When the tetragonal In5PAs4 (100) surface [I-4m2, No. 119] (4.3 Å film) is calculated with LDA, the electron affinity is 3.81 eV. We ran PBE+D3(BJ) on an isolated sheet of monoclinic ZrSnS4 [P2/m, No. 10] (2 layers) and found that its electron affinity is 6.33 eV. When an isolated sheet of GaS (gallium(II) sulfide) is calculated with HSE06@PBE, the electron affinity is 3.47 eV. When the cubic aluminum antimonide (110) surface (11.0 Å film) is calculated with r2SCAN+D3(BJ), the electron affinity is 4.28 eV. In the lab, it shows an electron affinity of 3.65 eV (single crystal, (110) face, photoelectric threshold minus gap). We ran PBEsol on the (10-10) surface of wurtzite AlN [P63mc] (10.8 Å film) and found that its electron affinity is 3.07 eV. As measured, AlN (P63mc) has an electron affinity of 1.9 eV. We ran PBE on the orthorhombic Sc2AlN3 (001) surface [Immm, No. 71] (18.3 Å film) and found that its electron affinity is 2.64 eV. When an isolated sheet of BaZrPCl is calculated with PBE (remark: doubtful), the electron affinity is 3.28 eV. When the (11-20) surface of PbGeCSi [R3m] (3.8 Å film) is calculated with LDA, the electron affinity is 4.14 eV. When an isolated sheet of monoclinic W2Se3S [Cm, No. 8] (1 layer) is calculated with r2SCAN+D3(BJ) (remark: doubtful), the electron affinity is 3.85 eV. When an isolated sheet of trigonal TiAsCl [P3m1, No. 156] (1 layer) is calculated with PBE+D3(BJ) (remark: doubtful), the electron affinity is 4.46 eV. When the orthorhombic TiSnS4 (110) surface [Imma, No. 74] (7.5 Å film) is calculated with HSE06, the electron affinity is 5.19 eV. When the trigonal AlIn5N6 (10-10) surface [P31m, No. 157] (15.8 Å film) is calculated with HSE06@PBE, the electron affinity is 4.78 eV. We ran PBEsol on the (100) face of monoclinic HfTiO4 (hafnium titanate) [P21, No. 4] (9.7 Å film) and found that its electron affinity is 4.94 eV. When the monoclinic NbVO5 (010) surface [Cm, No. 8] (5.6 Å film) is calculated with PBEsol, the electron affinity is 4.88 eV. We ran r2SCAN+rVV10 on an isolated sheet of trigonal Ga2TeSe [P3m1, No. 156] (3 layers) (remark: doubtful) and found that its electron affinity is 4.77 eV. When the wurtzite zinc telluride (10-10) surface (7.4 Å film) is calculated with HSE06@PBE, the electron affinity is 3.04 eV. In the lab, ZnTe (zincblende, F-43m) shows an electron affinity of 3.53 eV (300 K).